Simulation summary

compound  case  functional  remark  Ge-Br distance at the transition state (a bond that the reaction forms) [Å]  Ge-H distance at the transition state (a bond that the reaction forms) [Å]  Br-H distance at the transition state (a bond that the reaction breaks) [Å]  Ge-Ge distance at the transition state (a bond that the reaction breaks) [Å]  lower bound on the transition state's imaginary frequency [cm-1]
Ge(100)-(2×1):Br with one Br per dimer atom  etch step (*Ge)2GeBr2 + HBr(g) → (*Ge)GeBr3 + *GeH (HBr breaking the Ge-Ge back bond; once the site has reacted with 1 HBr), 1.28 nm² slab model  r2SCAN+rVV10  includes the strain of a crowded layer  2.62  1.92  1.57  3.20  285